formula  symmetry  system  theory  result
MgZn4Se3Te2  Cm  +2% biaxial strain in the (001) plane, other dimensions held  DFT (PBEsol)  strain energy Es 7.413 meV per atom; avg. in-plane stress (+ = tension) 2.249 GPa
InAl3AsSb3  Cm  +2% biaxial strain in the (001) plane  DFT (r2SCAN)  strain energy Es 7.125 meV per atom; avg. in-plane stress (+ = tension) 1.927 GPa
CdCl₆KSb  No. 149  (0001)-plane biaxial strain: -3%, cell clamped out of plane  optPBE-vdW  strain energy Es 12.35 meV per atom; avg. in-plane stress (+ = tension) -1.942 GPa
ordered Ga₀.₈Al₀.₂Sb  No. 44  sheared by +6.75% between the [001] and [010] axes  DFT (r2SCAN)  strain energy Es 17.67 meV per atom; shear stress 2.886 GPa